Relaxed structures from a DFT study of interstitial Cr in Mg3CdTe4 (P-43m)

They can include metastable forms and reference structures, such as a clean host or a free molecule. Learned potentials proposed many of the starting structures, and made any amorphous part.

A periodic cell (Cd6CrMg18Te24, atomic moments summing to 3.3 μB), relaxed in r2SCAN+rVV10:
49
Lattice="6.4584 -6.4584 6.4584 6.4584 -6.4584 -6.4584 6.4584 12.9167 0" pbc="T T T"
Cd 6.462 -6.434 -6.443
Te 8.109 -4.794 -4.799
Te 11.307 -1.609 -4.78
Te 11.33 4.875 -4.765
Mg 9.656 0.08 -3.315
Mg 9.703 -6.425 -3.212
Mg 6.505 -3.193 -3.19
Mg 12.983 -3.18 -3.195
Mg 6.514 3.258 -3.159
Mg 13.011 3.303 -3.207
Mg 9.702 6.543 -3.237
Te 11.067 1.909 -1.811
Te 14.746 -1.676 -1.711
Te 11.312 -11.228 -1.594
Te 8.167 -8.063 -1.583
Te 4.854 -4.779 -1.61
Te 11.288 -4.763 -1.643
Te 8.173 -1.557 -1.572
Te 4.826 1.668 -1.601
Te 8.052 4.964 -1.623
Te 8.074 11.281 -1.615
Cd 12.895 -0.181 -0.159
Mg 3.227 -3.209 0.01
Cd 6.387 0.002 0.02
Mg 3.243 3.269 0.039
Mg 9.623 3.395 -0.002
Cd 12.902 6.439 -0.016
Mg 9.704 -9.693 0.089
Cd 12.81 -6.423 0.053
Mg 9.663 -3.294 0.065
Mg 16.215 -3.187 0.062
Cr 10.255 0.076 0.083
Cd 6.432 6.529 0.053
Te 14.494 -4.762 1.592
Te 8.138 1.613 1.61
Te 14.53 1.575 1.575
Te 11.316 4.825 1.643
Te 11.27 -8.067 1.733
Te 8.038 -4.863 1.659
Te 4.822 -1.635 1.67
Te 8.123 8.115 1.669
Te 11.015 -1.797 1.946
Mg 12.97 3.189 3.189
Mg 9.786 6.513 3.224
Mg 9.658 -6.428 3.287
Mg 6.486 -3.206 3.258
Mg 9.607 0.036 3.432
Te 11.303 1.686 4.858
Te 8.008 -1.612 4.95

A periodic cell (Cd6CrMg18Te24, atomic moments summing to 3.3 μB), relaxed in r2SCAN+rVV10 with forces of up to 0.16 eV/Å left:
49
Lattice="6.4584 -6.4584 6.4584 6.4584 -6.4584 -6.4584 6.4584 12.9167 0" pbc="T T T"
Te 8.017 -4.767 -4.855
Te 8.158 1.689 -4.799
Te 11.273 4.81 -4.806
Mg 9.681 -6.355 -3.285
Mg 6.439 -3.148 -3.239
Mg 9.827 0.072 -3.203
Mg 12.925 3.212 -3.232
Mg 9.707 6.489 -3.238
Mg 6.45 3.113 -3.118
Te 14.745 -1.776 -1.919
Te 8.119 -8.024 -1.712
Te 8.133 -1.588 -1.68
Te 8.156 4.767 -1.669
Te 4.818 -4.757 -1.649
Te 11.274 -4.747 -1.65
Te 17.492 1.596 -1.599
Te 11.596 1.459 -1.543
Te 4.789 1.571 -1.52
Cr 14.548 0.731 -0.811
Cd 6.464 -6.427 -0.093
Mg 16.202 -3.227 -0.052
Mg 9.818 3.093 -0.135
Cd 6.507 6.395 -0.055
Cd 12.912 -6.33 0.042
Mg 9.541 -3.296 -0.015
Mg 3.184 -3.174 -0.049
Cd 6.472 -0.083 0.029
Cd 19.276 0.041 0.01
Mg 3.164 3.268 -0.031
Mg 9.709 -9.444 0.065
Cd 12.868 -0.683 0.607
Te 11.363 4.76 1.466
Te 4.762 -1.629 1.639
Te 8.116 1.62 1.554
Te 4.801 4.84 1.569
Te 8.085 8.103 1.56
Te 11.295 -7.919 1.7
Te 7.943 -4.827 1.677
Te 14.696 1.837 1.715
Te 10.896 -1.986 1.999
Mg 9.749 6.382 2.953
Mg 6.439 3.22 3.102
Mg 12.878 3.258 3.226
Mg 9.603 -6.385 3.274
Mg 6.288 -3.246 3.282
Mg 9.536 0.022 3.314
Te 11.308 1.573 4.793
Te 14.458 4.885 4.834
Te 7.925 -1.631 4.868

A periodic cell (Cd6CrMg18Te24, charge +2, atomic moments summing to 3.3 μB), relaxed in r2SCAN+rVV10:
49
Lattice="6.4584 -6.4584 6.4584 6.4584 -6.4584 -6.4584 6.4584 12.9167 0" pbc="T T T"
Te 8.156 -4.829 -4.83
Te 11.274 -1.602 -4.807
Te 8.077 1.638 -4.802
Te 11.305 4.793 -4.821
Mg 6.426 -3.172 -3.169
Mg 12.904 -3.199 -3.222
Mg 9.703 0.046 -3.216
Mg 12.916 3.189 -3.225
Mg 9.678 6.395 -3.235
Mg 9.682 -6.467 -3.051
Te 11.33 8.019 -1.685
Te 11.281 -4.78 -1.609
Te 1.749 -1.633 -1.635
Te 8.103 -1.618 -1.644
Te 14.535 -1.646 -1.607
Te 4.724 1.628 -1.635
Te 11.291 1.637 -1.607
Te 8.088 4.796 -1.607
Te 14.546 4.761 -1.612
Cd 12.921 -6.409 -0.003
Mg 9.69 -3.191 0.014
Mg 16.126 -3.227 0.012
Cr 3.22 0.004 -0.005
Cd 6.542 0.015 -0.005
Cd 12.915 -0.004 0.009
Cd 19.302 -0.033 -0.012
Mg 9.706 3.222 0.016
Mg 16.145 3.187 0.019
Mg 3.197 3.421 -0.023
Cd 6.46 6.443 -0.004
Cd 12.914 6.393 -0.006
Mg 9.712 9.474 -0.012
Te 11.328 -8.123 1.584
Te 8.039 -4.793 1.579
Te 4.747 -1.631 1.619
Te 8.068 1.663 1.642
Te 11.251 -1.602 1.656
Te 14.574 1.602 1.655
Te 11.291 4.823 1.666
Te 8.09 8.044 1.658
Mg 9.686 -6.452 3.017
Mg 12.955 -3.142 3.161
Mg 9.694 0.063 3.229
Mg 12.862 3.129 3.157
Mg 6.479 -3.284 3.279
Mg 9.669 6.414 3.259
Te 8.042 -1.57 4.767
Te 11.278 8.074 4.822
Te 11.292 1.651 4.861

A periodic cell (Cd6CrMg18Te24, charge +1, atomic moments summing to 3.9 μB), relaxed in r2SCAN+rVV10 with forces of up to 0.13 eV/Å left:
49
Lattice="6.4584 -6.4584 6.4584 6.4584 -6.4584 -6.4584 6.4584 12.9167 0" pbc="T T T"
Te 8.11 -4.793 -4.79
Te 11.294 -1.622 -4.816
Te 8.09 1.641 -4.808
Te 11.301 4.825 -4.828
Mg 6.395 -3.181 -3.177
Mg 12.918 -3.217 -3.222
Mg 9.703 0.018 -3.234
Mg 12.908 3.215 -3.229
Mg 9.682 6.431 -3.237
Mg 9.691 -6.457 -3.149
Te 8.112 -1.639 -1.652
Te 11.296 -4.81 -1.623
Te 14.548 -1.64 -1.621
Te 4.792 1.624 -1.623
Te 11.284 1.631 -1.626
Te 8.09 4.809 -1.629
Te 14.558 4.788 -1.634
Te 11.293 8.051 -1.645
Cd 12.93 -6.438 0.006
Mg 9.698 -3.224 0.002
Mg 16.142 -3.217 0.013
Cr 3.147 -0.005 -0.007
Cd 6.534 -0.001 -0.003
Cd 12.919 -0.002 0.004
Mg 9.69 3.223 -0.005
Mg 16.147 3.21 0.011
Mg 3.222 3.313 0.006
Cd 12.928 6.419 -0.01
Cd 6.476 6.453 0.001
Mg 9.684 9.592 -0.007
Te 11.288 -8.091 1.614
Te 8.07 -4.812 1.607
Te 4.799 -1.63 1.617
Te 11.268 -1.626 1.641
Te 8.091 1.648 1.645
Te 14.558 1.626 1.647
Te 11.272 4.827 1.632
Te 8.093 8.076 1.657
Mg 9.67 -6.458 3.15
Mg 12.929 -3.193 3.199
Mg 9.689 0.014 3.234
Mg 12.84 3.159 3.177
Mg 9.684 6.439 3.247
Mg 6.474 -3.261 3.255
Te 8.074 -1.618 4.807
Te 14.568 4.775 4.784
Te 11.286 8.086 4.827
Te 11.272 1.626 4.854
Cd 12.915 6.451 6.45

A periodic cell (Cd12CrMg36Te48, charge +2, atomic moments summing to 3.3 μB), relaxed in r2SCAN+rVV10:
97
Lattice="6.4584 12.9167 6.4584 6.4584 6.4584 -12.9167 -6.4584 12.9167 -6.4584" pbc="T T T"
Te 1.621 20.969 -17.736
Te 1.604 17.714 -14.532
Mg 3.221 16.119 -12.924
Cd -0.019 19.361 -12.911
Mg 3.238 22.609 -12.856
Te 4.799 11.295 -11.318
Te 1.627 14.55 -11.284
Te -1.646 17.727 -11.292
Te 4.8 17.757 -11.311
Te 1.63 20.996 -11.296
Te 4.84 24.207 -11.301
Mg -0.003 9.695 -9.688
Mg 6.319 9.672 -9.716
Mg 3.2 12.902 -9.706
Mg -0.017 16.138 -9.713
Mg 6.474 16.198 -9.713
Mg 3.232 19.386 -9.689
Mg 0.022 22.598 -9.692
Mg 6.445 22.605 -9.684
Mg 3.236 25.802 -9.679
Mg 6.454 29.029 -9.684
Te 8.103 11.283 -8.166
Te 4.819 14.572 -8.166
Te 4.801 8.065 -8.087
Te 1.637 11.282 -8.094
Te -1.624 14.541 -8.098
Te 1.634 17.713 -8.104
Te 8.099 17.767 -8.107
Te 4.811 21.012 -8.099
Te 1.633 24.182 -8.095
Te 8.079 24.197 -8.103
Te 4.811 27.453 -8.104
Mg -3.235 16.147 -6.559
Cd 12.775 19.254 -6.58
Cd 0.17 19.56 -6.604
Mg 3.202 9.67 -6.472
Cd 0.013 12.912 -6.466
Mg 3.264 16.154 -6.465
Mg 9.682 16.181 -6.472
Cd 6.465 19.399 -6.47
Mg 3.247 22.619 -6.458
Mg 9.648 22.603 -6.466
Cd 6.452 25.833 -6.467
Cd 6.34 13.069 -6.375
Te 4.849 11.244 -4.863
Te -1.603 11.256 -4.851
Te 1.671 14.542 -4.852
Te 1.643 8.08 -4.823
Te 8.137 14.545 -4.836
Te -1.638 17.749 -4.785
Te 4.85 17.738 -4.845
Te 11.268 17.73 -4.791
Te 1.664 21.027 -4.777
Te 8.084 21.015 -4.82
Te 4.83 24.201 -4.824
Mg 3.222 6.43 -3.252
Mg 3.273 12.916 -3.26
Cr -3.236 16.151 -3.278
Mg 3.237 25.839 -3.252
Mg 0 9.654 -3.239
Mg -3.239 12.765 -3.243
Mg 6.47 16.14 -3.245
Mg 0.149 16.162 -3.227
Mg 3.285 19.362 -3.229
Mg 9.645 19.369 -3.227
Mg 0.006 22.647 -3.231
Te 4.792 8.099 -1.658
Te 1.657 11.276 -1.69
Te -1.634 14.53 -1.687
Te 4.84 14.545 -1.659
Te 1.616 4.829 -1.641
Te -1.64 8.091 -1.641
Te 8.085 17.722 -1.639
Te 1.672 17.77 -1.613
Te 4.84 21.01 -1.636
Te -1.594 21.05 -1.605
Te 1.669 24.202 -1.63
Cd -0.014 6.468 -0.012
Mg 3.244 9.725 -0.005
Cd 6.474 12.927 -0.015
Mg 3.276 16.148 -0.014
Mg 9.683 16.133 -0.018
Cd 0.035 19.397 0.022
Cd 6.466 19.366 -0.006
Mg 3.24 22.574 -0.001
Cd 0.128 12.822 0.07
Te 1.619 8.132 1.595
Te 4.833 11.303 1.626
Te 8.101 14.547 1.626
Te 1.643 14.587 1.619
Te 4.838 17.739 1.634
Te 1.658 21.011 1.655
Mg 3.246 6.639 3.223
Mg 3.228 12.93 3.208
Mg 6.47 16.137 3.203
Mg 3.238 19.35 3.235
Te 4.807 14.582 4.806

A periodic cell (Cd12CrMg36Te48, atomic moments summing to 3.3 μB), relaxed in r2SCAN+rVV10:
97
Lattice="6.4584 12.9167 6.4584 6.4584 6.4584 -12.9167 -6.4584 12.9167 -6.4584" pbc="T T T"
Mg 3.28 19.413 -16.014
Te 4.807 14.566 -14.556
Te 1.634 17.74 -14.541
Te 4.894 21.035 -14.476
Te 4.805 27.474 -14.532
Cd 0.05 12.931 -12.976
Mg 3.221 16.149 -12.896
Cd 0.001 19.371 -12.902
Cd 6.496 19.37 -12.866
Mg 3.223 22.619 -12.908
Cd 6.46 25.842 -12.911
Cd 6.459 32.267 -12.9
Te 4.816 11.29 -11.303
Te 1.621 14.558 -11.265
Te -1.649 17.739 -11.272
Te 4.827 17.733 -11.273
Te 1.633 21.012 -11.277
Te 4.824 24.208 -11.279
Mg 3.238 12.924 -9.696
Mg 9.675 12.918 -9.671
Mg -0.032 16.134 -9.68
Mg 6.461 16.146 -9.678
Mg 3.218 19.361 -9.691
Mg 9.688 19.388 -9.673
Mg 6.453 22.602 -9.69
Mg 3.237 25.843 -9.682
Mg 6.459 29.091 -9.72
Mg 6.403 9.724 -9.649
Te 4.81 8.075 -8.087
Te 1.646 11.278 -8.104
Te 8.075 11.298 -8.071
Te 4.816 14.556 -8.091
Te 1.614 17.721 -8.104
Te 8.094 17.736 -8.094
Te 4.817 20.997 -8.106
Te 11.249 21.019 -8.1
Te 1.64 24.204 -8.095
Te 8.115 24.195 -8.13
Te 4.851 27.479 -8.113
Te -1.699 14.512 -8.047
Mg 3.234 9.685 -6.454
Cd 0.074 12.929 -6.455
Mg 3.236 16.16 -6.462
Cd 0.038 19.425 -6.482
Cd 6.469 19.381 -6.468
Mg 3.241 22.606 -6.472
Mg 9.685 22.6 -6.485
Mg 3.25 29.048 -6.472
Cd 0.045 6.411 -6.449
Cr -3.787 12.899 -6.447
Cd 6.449 12.931 -6.44
Mg 9.661 16.145 -6.432
Mg -3.173 16.288 -6.423
Te -1.696 11.333 -4.87
Te 4.914 24.183 -4.907
Te 1.619 8.116 -4.82
Te 4.812 11.284 -4.819
Te 8.077 14.544 -4.805
Te 1.643 14.575 -4.805
Te 4.83 17.747 -4.833
Te 11.219 17.714 -4.799
Te -1.559 17.826 -4.803
Te 1.656 21.027 -4.833
Te 8.112 21.005 -4.836
Te -4.583 14.787 -4.6
Mg 3.3 25.8 -3.376
Mg -0.057 22.572 -3.267
Mg 6.48 22.593 -3.254
Mg 3.217 6.477 -3.232
Mg -0.03 9.7 -3.238
Mg 6.459 9.699 -3.23
Mg 3.235 12.918 -3.217
Mg 0.008 16.174 -3.205
Mg 6.455 16.151 -3.228
Mg 3.235 19.381 -3.241
Mg 9.674 19.354 -3.232
Te 1.89 23.978 -1.881
Te 1.615 11.282 -1.65
Te 4.914 20.941 -1.662
Te 1.633 4.834 -1.639
Te 4.816 8.108 -1.648
Te 4.821 14.557 -1.631
Te 8.112 17.712 -1.633
Te 1.655 17.761 -1.621
Mg 3.295 22.477 -0.052
Cd 0.001 6.478 -0.007
Mg 3.216 9.691 -0.011
Cd 6.463 12.919 -0.005
Mg 3.243 16.157 0.012
Te 1.637 8.098 1.638
Te 4.807 11.295 1.62
Te 1.655 14.566 1.65
Te 8.104 14.554 1.626
Te 4.854 17.73 1.645
Te 1.651 21.017 1.631
Mg 3.245 19.367 3.21
Mg 6.456 16.113 3.255

A periodic cell (Cd12CrMg36Te48, charge +1, atomic moments summing to 3.8 μB), relaxed in r2SCAN+rVV10:
97
Lattice="6.4584 12.9167 6.4584 6.4584 6.4584 -12.9167 -6.4584 12.9167 -6.4584" pbc="T T T"
Te 1.623 17.737 -14.549
Cd 0.005 12.92 -12.924
Mg 3.222 16.129 -12.928
Cd -0.011 19.362 -12.914
Mg 3.233 22.601 -12.87
Te 4.824 11.281 -11.3
Te 1.636 14.552 -11.283
Te -1.641 17.733 -11.284
Te 4.807 17.729 -11.29
Te 1.629 21.001 -11.291
Te 4.831 24.206 -11.294
Mg 6.388 9.669 -9.701
Mg 3.218 12.904 -9.704
Mg -0.006 16.139 -9.704
Mg 6.465 16.148 -9.701
Mg 3.237 19.381 -9.69
Mg 0.01 22.609 -9.69
Mg 6.461 22.612 -9.685
Mg 3.238 25.832 -9.681
Mg 6.459 29.045 -9.685
Te 4.816 8.077 -8.091
Te 1.636 11.279 -8.102
Te 8.066 11.301 -8.088
Te -1.627 14.543 -8.1
Te 4.812 14.556 -8.126
Te 1.641 17.721 -8.106
Te 8.088 17.737 -8.099
Te 4.825 21.013 -8.102
Te 1.638 24.2 -8.098
Te 8.095 24.203 -8.1
Te 4.821 27.471 -8.091
Cd 12.814 19.275 -6.557
Cd 0.103 19.476 -6.557
Mg 3.212 9.678 -6.468
Cd 0.006 12.911 -6.472
Mg -3.23 16.142 -6.528
Mg 3.242 16.147 -6.456
Mg 9.68 16.146 -6.468
Cd 6.46 19.38 -6.463
Mg 3.247 22.619 -6.469
Mg 9.672 22.603 -6.463
Cd 6.385 12.987 -6.397
Te -4.854 14.52 -4.865
Te -1.606 17.769 -4.867
Te 1.637 8.088 -4.825
Te -1.626 11.28 -4.84
Te 4.814 11.26 -4.829
Te 1.636 14.548 -4.841
Te 8.105 14.554 -4.818
Te 4.829 17.742 -4.831
Te 11.273 17.73 -4.807
Te 1.654 21.019 -4.814
Te 8.095 21.008 -4.827
Te 4.835 24.203 -4.829
Mg 3.221 6.445 -3.244
Mg -0.006 9.672 -3.244
Mg -3.239 12.847 -3.246
Mg 3.237 12.925 -3.239
Cr -3.224 16.138 -3.247
Mg 6.451 16.149 -3.227
Mg 0.066 16.159 -3.243
Mg 3.252 19.374 -3.228
Mg 9.665 19.371 -3.227
Mg -0.002 22.611 -3.24
Mg 6.463 22.604 -3.238
Mg 3.237 25.836 -3.247
Te 4.805 8.095 -1.653
Te 1.642 11.271 -1.665
Te 1.623 4.825 -1.639
Te -1.638 8.095 -1.646
Te -1.606 14.523 -1.63
Te 4.821 14.549 -1.64
Te 8.088 17.733 -1.633
Te 1.64 17.753 -1.634
Te -1.626 21.012 -1.636
Te 4.833 21.014 -1.64
Te 1.653 24.194 -1.643
Cd -0.01 6.459 -0.016
Mg 3.229 9.691 -0.003
Cd 6.464 12.922 -0.006
Mg 9.682 16.142 0
Mg 3.245 16.154 -0.007
Cd 0.014 19.387 0.005
Cd 6.459 19.374 -0.003
Mg 3.236 22.59 -0.003
Cd 0.077 12.844 0.063
Te 1.629 8.087 1.617
Te 4.827 11.279 1.622
Te 8.094 14.548 1.635
Te 1.645 14.57 1.633
Te 4.825 17.744 1.633
Te 1.644 21.015 1.639
Mg 3.238 6.518 3.215
Mg 3.225 12.901 3.217
Mg 6.46 16.145 3.211
Mg 3.232 19.372 3.225
Te 4.811 14.563 4.807

A periodic cell (Cd12CrMg36Te48, charge +3, atomic moments summing to 2.7 μB), relaxed in r2SCAN+rVV10:
97
Lattice="6.4584 12.9167 6.4584 6.4584 6.4584 -12.9167 -6.4584 12.9167 -6.4584" pbc="T T T"
Te 1.674 21.084 -17.681
Mg 0.007 16.106 -16.115
Mg 3.213 19.217 -16.143
Cr 3.261 22.552 -16.097
Te 4.797 14.564 -14.56
Te 1.606 17.726 -14.509
Te 4.83 21.017 -14.54
Te 4.868 27.503 -14.493
Cd 6.427 12.971 -12.926
Mg 3.216 16.121 -12.904
Cd -0.035 19.351 -12.883
Cd 6.492 25.849 -12.866
Mg 3.208 22.6 -12.733
Te 4.798 11.32 -11.314
Te 1.619 14.552 -11.275
Te 8.077 14.586 -11.291
Te -1.662 17.724 -11.273
Te 4.804 17.738 -11.279
Te 8.102 21.054 -11.268
Te 4.851 24.209 -11.255
Te 1.604 20.958 -11.235
Te 8.114 27.468 -11.243
Mg -0.011 9.687 -9.672
Mg 6.259 9.696 -9.687
Mg 3.192 12.91 -9.699
Mg 9.703 13.11 -9.665
Mg -0.028 16.132 -9.708
Mg 6.489 16.198 -9.672
Mg 9.686 19.4 -9.681
Mg 9.685 25.798 -9.67
Mg 3.239 19.357 -9.646
Mg 0.016 22.604 -9.647
Mg 6.44 22.592 -9.636
Mg 3.238 25.791 -9.626
Te 8.141 11.223 -8.151
Te 4.798 8.059 -8.063
Te 1.643 11.271 -8.092
Te -1.613 14.521 -8.091
Te 4.819 14.563 -8.146
Te 1.624 17.681 -8.075
Te 8.11 17.771 -8.071
Te 4.803 20.998 -8.061
Te 11.264 21.074 -8.092
Te 8.071 24.202 -8.076
Te 4.813 27.462 -8.076
Te 1.633 24.174 -8.046
Cd 12.689 19.189 -6.658
Cd 0.212 19.6 -6.651
Mg -3.237 16.161 -6.635
Mg 3.198 9.666 -6.458
Cd 0.032 12.892 -6.468
Cd -0.004 6.452 -6.449
Mg -3.208 9.654 -6.422
Mg 3.264 16.14 -6.43
Mg 9.691 16.183 -6.44
Cd 6.462 19.391 -6.436
Mg 3.241 22.6 -6.416
Mg 9.633 22.616 -6.434
Cd 6.443 25.832 -6.445
Cd 6.29 13.11 -6.3
Te 1.629 8.088 -4.816
Te 4.847 11.231 -4.84
Te -1.6 11.274 -4.827
Te 1.672 14.511 -4.833
Te 8.153 14.529 -4.81
Te 4.856 17.72 -4.818
Te 11.284 17.746 -4.753
Te 8.082 21.016 -4.798
Te 4.826 24.195 -4.802
Te -1.7 17.676 -4.747
Te 1.65 20.995 -4.74
Mg 3.207 6.44 -3.25
Mg -0.002 9.658 -3.222
Mg 3.276 12.905 -3.226
Mg 6.477 16.13 -3.218
Mg 0.181 16.155 -3.227
Mg 3.29 19.337 -3.2
Mg 9.631 19.375 -3.203
Mg 0.009 22.643 -3.205
Mg 3.235 25.842 -3.249
Te 1.656 11.267 -1.661
Te 1.589 4.862 -1.638
Te 4.771 8.096 -1.633
Te 4.845 14.534 -1.638
Te 8.079 17.724 -1.617
Te 1.661 17.758 -1.585
Te 4.83 21.011 -1.618
Te 1.687 24.208 -1.6
Mg 3.249 9.728 0.037
Cd 6.47 12.925 0.017
Mg 3.28 16.136 -0.001
Mg 9.673 16.133 0.002
Cd 0.168 12.782 0.147
Te 8.096 14.55 1.647
Te 4.826 17.741 1.643
Te 4.837 11.307 1.665
Mg 6.471 16.154 3.203

A periodic cell (Cd6CrMg18Te24, charge +2, atomic moments summing to 3.3 μB), relaxed in r2SCAN+rVV10:
49
Lattice="6.4584 -6.4584 6.4584 6.4584 -6.4584 -6.4584 6.4584 12.9167 0" pbc="T T T"
Te 8.076 -4.828 -4.922
Te 11.294 -1.616 -4.808
Te 8.06 1.604 -4.79
Te 11.237 4.782 -4.799
Mg 9.68 -6.46 -3.163
Mg 6.398 -3.179 -3.209
Mg 12.919 -3.21 -3.222
Mg 9.725 0.032 -3.224
Mg 12.904 3.205 -3.226
Mg 6.532 3.3 -3.249
Mg 9.651 6.425 -3.221
Te 11.282 -4.818 -1.658
Te 8.153 -1.688 -1.683
Te 17.679 1.682 -1.686
Te 14.541 4.811 -1.659
Te 11.324 8.032 -1.679
Te 1.64 -1.625 -1.562
Te 14.534 -1.637 -1.607
Te 4.818 1.623 -1.56
Te 11.298 1.631 -1.606
Te 8.105 4.812 -1.58
Cd 12.894 -6.432 -0.003
Mg 9.731 -3.239 0.012
Mg 16.086 -3.249 0.02
Cr 3.227 -0.003 -0.003
Cd 6.706 0 -0.018
Cd 12.915 -0.007 0.027
Cd 19.133 -0.01 -0.023
Mg 9.745 3.242 0.021
Mg 16.095 3.231 0.007
Mg 3.215 3.41 -0.018
Cd 12.932 6.42 -0.004
Cd 6.459 6.455 0.003
Mg 9.699 9.494 -0.021
Te 4.82 -1.621 1.526
Te 11.273 -8.103 1.605
Te 8.094 -4.826 1.609
Te 11.276 -1.645 1.67
Te 14.551 1.636 1.664
Te 8.134 1.672 1.663
Te 11.314 4.848 1.672
Te 8.078 8.07 1.652
Mg 9.69 -6.463 3.144
Mg 9.721 0.028 3.239
Mg 12.843 3.147 3.208
Mg 9.647 6.422 3.234
Mg 6.519 -3.289 3.25
Te 8.047 -1.583 4.777
Te 11.27 1.639 4.878

A periodic cell (Cd12CrMg36Te48, atomic moments summing to 3.3 μB), relaxed in r2SCAN+rVV10:
97
Lattice="6.4584 12.9167 6.4584 6.4584 6.4584 -12.9167 -6.4584 12.9167 -6.4584" pbc="T T T"
Mg 0.012 16.15 -16.131
Mg 3.213 19.446 -16.105
Te 4.791 14.474 -14.473
Te 1.652 17.746 -14.543
Mg 3.246 9.692 -12.906
Cd 0.004 12.933 -12.903
Cd 6.469 12.903 -12.873
Mg 3.229 16.157 -12.905
Cd 0.047 19.377 -12.919
Mg 3.229 22.619 -12.919
Cd 6.428 25.806 -12.935
Te 4.836 11.282 -11.265
Te 1.62 14.585 -11.262
Te -1.661 17.81 -11.33
Te 4.826 17.757 -11.283
Te 1.639 21.034 -11.279
Te 8.095 21.02 -11.276
Te 4.809 24.192 -11.272
Te 8.033 27.404 -11.275
Mg 6.484 9.696 -9.697
Mg -3.222 12.958 -9.698
Mg 3.285 12.992 -9.704
Mg -0.005 16.247 -9.732
Mg 6.466 16.16 -9.695
Mg 3.237 19.401 -9.69
Mg 6.452 22.607 -9.682
Mg 3.236 25.843 -9.678
Mg 9.662 25.821 -9.671
Te 1.89 11.073 -8.286
Te -1.728 14.741 -8.217
Te 4.904 8.031 -8.129
Te 8.097 11.301 -8.096
Te 4.83 14.601 -8.064
Te 8.11 17.734 -8.11
Te 1.646 17.775 -8.101
Te 4.821 21.023 -8.086
Te 1.639 24.214 -8.085
Te 8.08 24.187 -8.07
Te 4.825 27.484 -8.08
Cd -0.222 12.902 -6.689
Mg 3.223 3.239 -6.458
Mg 3.392 9.639 -6.488
Cd -6.444 12.932 -6.459
Cd 6.468 12.936 -6.456
Mg -3.246 16.232 -6.487
Mg 9.7 16.151 -6.463
Cd 6.446 19.345 -6.491
Cd 0 19.396 -6.468
Mg 3.237 22.625 -6.453
Cr 0.016 10.245 -6.444
Mg 3.171 16.147 -6.422
Te 1.59 8.169 -4.87
Te 1.531 14.504 -4.933
Te -4.792 14.584 -4.856
Te 8.109 20.941 -4.886
Te 4.83 11.303 -4.816
Te 8.107 14.567 -4.815
Te 11.307 17.734 -4.83
Te -1.634 17.771 -4.828
Te 4.808 17.759 -4.822
Te 1.641 21.031 -4.818
Te 4.833 24.21 -4.808
Te -1.826 11.064 -4.569
Mg 3.145 12.956 -3.313
Mg 0.038 16.145 -3.295
Mg 6.518 22.578 -3.333
Mg 0.005 3.232 -3.237
Mg 3.216 6.501 -3.249
Mg 6.468 9.711 -3.226
Mg 6.434 16.144 -3.243
Mg 3.243 19.409 -3.216
Mg 9.705 19.364 -3.244
Mg 0.007 22.627 -3.228
Mg -0.034 9.624 -3.069
Te 1.602 4.883 -1.669
Te 4.778 14.541 -1.682
Te 8.087 17.742 -1.653
Te 1.638 17.754 -1.653
Te 4.814 8.121 -1.649
Te 1.64 11.294 -1.64
Te -1.606 14.599 -1.642
Te -1.628 21.024 -1.646
Te 4.866 21.086 -1.593
Te 1.657 24.22 -1.64
Mg 3.233 9.711 0.002
Cd 0.002 12.932 -0.005
Cd 6.43 12.936 -0.032
Mg 3.212 16.138 -0.027
Cd 6.447 19.311 0.004
Mg 3.125 22.588 0.048
Te 1.646 8.112 1.634
Te 4.832 11.295 1.631
Te 8.069 14.553 1.604
Te 4.799 17.734 1.634
Mg 3.236 6.477 3.226
Mg 3.24 12.926 3.228
Te 4.833 14.565 4.821

A periodic cell (Cd6CrMg18Te24, atomic moments summing to 3.4 μB), relaxed in r2SCAN+rVV10 with forces of up to 0.15 eV/Å left:
49
Lattice="6.4584 -6.4584 6.4584 6.4584 -6.4584 -6.4584 6.4584 12.9167 0" pbc="T T T"
Te 8.109 -4.838 -4.853
Te 11.247 4.803 -4.921
Mg 9.59 0.036 -3.528
Mg 12.923 3.203 -3.378
Mg 9.641 -6.564 -3.308
Mg 6.497 3.159 -3.255
Mg 6.567 -3.233 -3.213
Mg 12.883 -3.204 -3.216
Mg 9.816 6.402 -3.172
Te 11.047 1.758 -1.958
Te 11.214 -4.903 -1.737
Te 4.873 1.56 -1.657
Te 14.522 4.731 -1.672
Te 8.051 4.85 -1.686
Te 4.95 -4.849 -1.61
Te 1.626 -1.615 -1.565
Te 8.266 -1.604 -1.609
Te 14.257 -1.481 -1.537
Cr 11.017 -0.674 -0.714
Mg 16.024 -3.137 -0.164
Cd 12.872 -6.507 -0.127
Mg 3.238 3.165 -0.079
Mg 9.604 3.188 -0.067
Cd 6.389 6.477 -0.074
Mg 9.702 9.621 -0.053
Cd 12.875 -12.871 -0.008
Mg 9.793 -9.644 -0.043
Mg 9.601 -3.509 0.03
Cd 6.484 -0.041 0.012
Cd 12.872 6.298 0.019
Cd 12.925 0.581 0.555
Te 14.452 -4.795 1.43
Te 4.804 4.781 1.545
Te 11.383 -8.098 1.645
Te 4.837 -1.709 1.586
Te 8.057 1.632 1.645
Te 11.19 4.727 1.636
Te 8.094 8.03 1.555
Te 8.018 -5.02 1.678
Te 11.08 -1.918 1.721
Te 14.895 1.908 1.928
Mg 9.721 -6.547 3.248
Mg 6.428 -3.32 3.196
Mg 9.637 -0.06 3.184
Mg 9.541 6.347 3.244
Mg 12.903 3.278 3.287
Te 8.059 -1.717 4.776
Te 11.207 1.636 4.756
Te 11.212 8.027 4.76
